Simulation summary

Compound & System & Theory & Remark & Isotropic hyperfine coupling constant a$_{iso}$ for ruthenium-101 [MHz] & Dipolar hyperfine coupling T of ruthenium-101 (A∥ = a$_{iso}$ + 2T) [MHz] \\
\hline
alpha-Al$_{2}$O$_{3}$ & Ru interstitial defect, charge +1, spin 1/2, about Ci symmetry, nucleus: Ru with 6 O at 2.08 to 2.23 Å and 2 Al at 2.23 to 2.24 Å, part of the defect and with the most spin & PBEsol on HSE06 geometries & transition-metal guests' couplings missed their lab check; the orbital term is left out, and may be large & 6.64 & -34.3 \\
tetragonal SrTiO$_{3}$ & Ru at the Ti position, charge 0, spin 1, about C1 symmetry, nucleus: Ru with 6 O at 1.90 to 2.01 Å, part of the defect and with the most spin & r2SCAN on HSE06 geometries & transition-metal guests' couplings missed their lab check; some of the distortion may be the host's own; the orbital term is left out, and may be large & 72.0 & -15.2 \\
4H-SiC & Ru interstitial defect, 4H polytype, charge +1, spin 1/2, about Cs symmetry, nucleus: Ru with 6 Si at 2.14 to 2.63 Å and 6 C at 2.19 to 2.35 Å, part of the defect and with the most spin & DD-PBE0 on HSE06 geometries & transition-metal guests' couplings missed their lab check; the orbital term is left out, and may be large & 46.0 & -24.4 \\